Computed values

HSE06 hybrid DFT predicts that In substituting for Ti in AgMnTiS4 (Imma) (1 in 4) (remark: doubtful) has a substitution energy of 3.51 eV.